Simulation summary

According to r2SCAN on r2SCAN+rVV10 geometries, a surface Mo atom (bonded to H, O and 10 Mo; 1.1 Å below the adsorbate-free surface's top heavy atom) beside the adsorbed product of the step N2H4 → NHNH2* + H* (N2H4 dissociates at a bond to H) on Mo(110), with half a layer of O in threefold hollows (2×1) (coverage 0.89 per nm²) (remark: the product may have lower forms) has a Bader charge on Mo in the ground state of 0.52 e and a Bader charge of Mo with the core hole (hole charge included) of 0.07 e.
According to LDA on r2SCAN+rVV10 geometries, a slab model of the monoclinic HfO<sub>2</sub> (011) surface (P21/c, free-standing, 8 cation layers) (each face with 3 O exchanged for NH per 37 Å²) (remark: not checked against measurements; sensitive to the arrangement of H) has an absolute vacuum-level difference between the two surfaces of 0.01 eV.
At the harmonic transition-state theory on RPBE//rev-vdW-DF2 level, Ru(PF<sub>3</sub>)_ads → Ru_ads + PF<sub>3</sub>_ads on ruthenium (0001) shows a base-10 logarithm of the per-site reverse rate constant in s⁻¹ at 300 °C and unit coverages of 7.6.
At the r2SCAN meta-GGA level, an In atom (with a share of the trapped electrons; neighbours O at 2.26, 2.41, 2.52 and 2.54 Å; nearest metal In at 3.18 Å; 2.66 Å from the defect) at interstitial H (charge -1; as a hydroxyl; nearest metals Zn at 2.6 Å, In at 2.7 Å, In at 2.7 Å, In at 2.7 Å and In at 2.9 Å) in non-crystalline InGaZnO<sub>4</sub> formed by cooling at 270 kelvin per picosecond (remark: a learned potential made the glass; it may ionize in a larger cell; metals trap two of the electrons, and in HSE06 such forms are almost never as stable as charge +1) shows a Δn<sub>s</sub> in the atomic sphere relative to the same atom without the defect of 0.35.